We ran r2SCAN meta-GGA on Sc3CuAu2In3 [No. 189] and found that its ε′(633 nm) is -2.6 and its optical dielectric constant (imaginary part, 633 nm) is 22.
We ran r2SCAN meta-GGA on BaAu2In [No. 166] and found that its ε′(633 nm) is -6.0 and its optical dielectric constant (imaginary part, 633 nm) is 7.9.
When ScZn11Ge [No. 12] is calculated with r2SCAN meta-GGA, the ε′(633 nm) is -9.9 and the optical dielectric constant (imaginary part, 633 nm) is 41.
We ran r2SCAN meta-GGA on Ca3Pa2ZrN6 [C2/m] and found that its ε′(633 nm) is 4.7 and its optical dielectric constant (imaginary part, 633 nm) is 1.7.
We ran r2SCAN meta-GGA on Ca2IrAu3Ga4 [P-4m2] and found that its ε′(633 nm) is -10 and its optical dielectric constant (imaginary part, 633 nm) is 17.
When La2YSi2 [No. 127] is calculated with r2SCAN meta-GGA, the ε′(633 nm) is 3.2 and the optical dielectric constant (imaginary part, 633 nm) is 18.
We ran r2SCAN meta-GGA on NbVSi2As2 [P4mm] and found that its ε′(633 nm) is 20 and its optical dielectric constant (imaginary part, 633 nm) is 19.
We ran r2SCAN meta-GGA on Ba2PtAg3In4 [P-4m2] and found that its ε′(633 nm) is -11 and its optical dielectric constant (imaginary part, 633 nm) is 11.
We ran r2SCAN meta-GGA on Ca2ZnSi3 [Fmmm] and found that its ε′(633 nm) is 4.7 and its optical dielectric constant (imaginary part, 633 nm) is 5.8.
When Rh2ZrIn [I4/mmm] is calculated with r2SCAN meta-GGA, the ε′(633 nm) is 7.5 and the optical dielectric constant (imaginary part, 633 nm) is 22.
When Sc3Cu4Ga2 [No. 12] is calculated with r2SCAN meta-GGA, the ε′(633 nm) is -8.0 and the optical dielectric constant (imaginary part, 633 nm) is 12.
We ran r2SCAN meta-GGA on La2Pd2AsP [No. 187] and found that its ε′(633 nm) is 8.2 and its optical dielectric constant (imaginary part, 633 nm) is 21.
When Ti2CSe [No. 194] is calculated with r2SCAN meta-GGA, the ε′(633 nm) is 1.4 and the optical dielectric constant (imaginary part, 633 nm) is 13.
We ran r2SCAN meta-GGA on BaPt4Ge4 [I4/m] and found that its ε′(633 nm) is 12 and its optical dielectric constant (imaginary part, 633 nm) is 17.
We ran r2SCAN meta-GGA on YPd2In7 [No. 139] and found that its ε′(633 nm) is -12 and its optical dielectric constant (imaginary part, 633 nm) is 26.
We ran r2SCAN meta-GGA on W2Rh9Pt [No. 123] and found that its ε′(633 nm) is -18 and its optical dielectric constant (imaginary part, 633 nm) is 47.